With DFT-r2SCAN, we obtain for Cu₆₄S (Fm3̄m) (no spin) a ΔHf of 0.04 eV/atom.
With DFT-r2SCAN, we obtain for GdKO₃Pd (C2/m) a ρ of 6.44 g/cm³, an energy relative to competing phases of 6 meV atom⁻¹ and an atomization energy per atom of 5.08 eV/atom.
With BEEF-vdW, on RPBE's structures, we obtain for the (0001) surface of CGaTa₂ MAX phase an energy of adsorption Ead of hydrogen at the BEEF-vdW level of -0.99 eV.
With G₀W₀@r²SCAN, we obtain for AsSe₂ (C2/m) a computed Eg (G0W0) of 0.86 eV.